Crystal & Space group & System & Theory & Remark & Result \\
\hline
amorphous SiBCN with 8 at.% H (Si28B24N54C8H10 model) & - & one NH3 molecule, site of lowest insertion energy in one supercell, nearest atom of the unperturbed glass 1.88 Å from its center, tightest contact N–B 1.57 Å & r²SCAN on r²SCAN+rVV10 geometries & not checked against measurements; the glass is a bond-switching model; for the intact gas, which may also react with the glass & energy of solution from the gas phase (negative if energetically favourable) -0.93 eV \\
Si on Mo's site in free-standing monolayer MoSi2N4 & - & - & HSE & such values missed their lab check & (-/2-) CTL above the VBM 1.88 eV; (-/2-) CTL below the CBM 0.41 eV; vacuum-referenced (-1/-2) charge transition level -3.92 eV \\
clean cobalt (0001) surface & - & reaction Ru(tmm)(CO)3 → C7H5O3Ru* + H* (by C-H scission; Ru(tmm)(CO)3 = tricarbonyl(trimethylenemethane)ruthenium) at a full inhibitor layer of (dimethylamino)trimethylsilane (bound by SiMe3(NMe2) → SiC5H14N* + ½ H2; 2.0 per nm²), less one molecule per cell,, surface cell area 1.47 nm² & r²SCAN+rVV10 & not checked against measurements; an unconfirmed saddle & saddle-point energy relative to the isolated reactants -2.39 eV; barrier height measured from the adsorbed state 0.74 eV; change in transition-state energy due to the inhibitor (inhibited − uninhibited, most favorable site on each) 0.00 eV \\
β-Si3N4(0001) with 6.0 F and 6.0 NH per nm² & - & ligand transfer F* + Al(CH3)3 → CH3* + AlF(CH3)2, which hands CH3 to a top Si atom (originally bonded to 3 N and 1 F), 1.50 nm² cell & ωB97M-V//r²SCAN+rVV10 & r2SCAN+rVV10 missed its lab check on barriers; a higher saddle may lie on the way & barrier height measured from the adsorbed state 1.49 eV; ΔETS (relative to the separated reactants) 0.75 eV; reverse activation barrier relative to the adsorbed products 1.73 eV; max_(i<j) (Ej − Ei) along the reaction path, including desorption 1.49 eV \\
Σ27 (115)[1-10] symmetric tilt grain boundary in fluorite NiSi2 & - & - & LAK + Landauer transport & the same calculation in r2SCAN missed its lab check on pure metals' clean boundaries & specific resistance (resistance × area) 4.48 fΩ m²; ⟨R⟩, average electron reflection probability 69.4 %; areal Landauer conductance 0.1550 ×10¹⁵ S/m² \\
gaseous Ta(NtBu)F & - & name: (tert-butylimido)fluorotantalum & binary-encounter-Bethe (BEB) theory on Hartree-Fock orbitals with an ωB97M-V threshold & not checked against measurements; Hartree-Fock's electronic state may differ from DFT's; spin-contaminated & 8 eV total electron ionisation (EI) cross-section 0.216 Å²; 10 eV total electron ionisation (EI) cross-section 0.883 Å²; 12 eV total electron ionisation (EI) cross-section 1.75 Å²; 15 eV total electron ionisation (EI) cross-section 3.42 Å²; 20 eV total electron ionisation (EI) cross-section 7.18 Å²; 30 eV total electron ionisation (EI) cross-section 12.7 Å² \\
(2×1) reconstruction of clean Si(001) & - & band of the antisymmetric deformation of CH3 bonded to Si (2 modes per cell) at the reacting site after the step SiH3CH3(g) → SiH2CH3* + H* (at the two atoms of one dimer (bare Si and bare Ge)), 2.4 nm² surface cell & GGA-PBEsol & the product may have lower forms & ω_harm (intensity-weighted mean) 1373 cm⁻¹ \\
α-quartz SiO2 & - & F_O-H_i, charge -1, spin 1/2, about C1 symmetry, nucleus: F with 1 Si at 1.68 Å, part of the defect, 2.79 Å from the atom with the most spin & HSE & this charge is never the stable one; in a test radical the isotropic part was over 25% off the all-electron value & a_iso(¹⁹F) 38.6 MHz; ¹⁹F axial hyperfine parameter (A∥ − a_iso)/2 55.0 MHz \\
m-HfO2 & - & point defect Au_i & G₀W₀@r²SCAN + r²SCAN relaxation energies & a lower state may be missing; spin-orbit coupling matters here, and is left out; less sure for a partly filled d or f shell; the carriers may be the host's own; a charge may not be stable; the host's gap may be too narrow; not converged with the cell's size; not checked against measurements & (2+/+) CTL above the VBM 2.01 eV \\
Cu & No. 225 & Ru-S complex formed by replacing two Cu atoms with one Ru and one S, 108-atom host supercell & r²SCAN & not checked against measurements; only an order of magnitude, with no vibrational entropy & common logarithm of the equilibrium pair formation constant at 100 °C (pairs over the product of unbound solutes, each normalised per host atom, at infinite dilution) 3.7; common logarithm of the equilibrium pair formation constant at 400 °C (pairs over the product of unbound solutes, each normalised per host atom, at infinite dilution) 2.6 \\
amorphous InGaZnO4 with a low mass density of 5.24 g cm⁻³ & - & Zn atom (with a share of the trapped electrons; neighbours O at 1.95, 2.01 and 2.05 Å; nearest metal In at 2.64 Å; 5.38 Å from the defect) at interstitial H (charge -1; as a hydroxyl; nearest metals Ga at 2.5 Å, In at 2.8 Å, Zn at 3.1 Å, Ga at 3.2 Å and Zn at 5.4 Å) & r²SCAN & such values missed their lab check; a learned potential made the glass; it may ionize in a larger cell; metals trap two of the electrons, and in HSE06 such forms are almost never as stable as charge +1; includes a lasting rearrangement of the glass & ⁶⁷Zn NQCC (C_Q) 20.2 MHz; EFG asymmetry parameter η 0.55 \\
a 2-atom Ag cluster on θ-TaN(0001), with a full layer of NH in the places of the next N & - & lowest heaped or upright form & GGA-PBEsol & an idealized termination & shortest Ag-Ag internuclear distance in the cluster 2.53 Å; nearest-neighbor distance to a surface H atom 2.22 Å; Q_Bader of the cluster -0.08 e; total Hirshfeld spin moment of the cluster 0.0 μ_B; cluster–support adhesion energy, E_adh (gas-phase cluster fixed in the adsorbed geometry as reference, positive for binding) 0.68 eV \\